{"formula": "rhombohedral ScMg2HfPd4", "sg": "R-3m", "xc": "r²SCAN", "unscreened Drude ħω_p [eV]": 6.01, "lowest plasmon energy [eV]": 12.21, "negative of the ratio of the real to the imaginary part of the permittivity at 633 nm": 0.55, "solar absorptance α_s (opaque) [%]": 33, "daylight transmission at 10 nm thickness [%]": 51, "width of the hyperbolic region [eV]": 0.00}
{"formula": "orthorhombic AgAu5Ga2", "sg": "Immm", "xc": "r²SCAN", "unscreened Drude ħω_p [eV]": 6.98, "minimum Drude plasma frequency over polarization directions [eV]": 6.19, "lowest plasmon energy [eV]": 11.10, "negative of the ratio of the real to the imaginary part of the permittivity at 633 nm": 1.3, "solar absorptance α_s (opaque) [%]": 25, "daylight transmission at 10 nm thickness [%]": 30}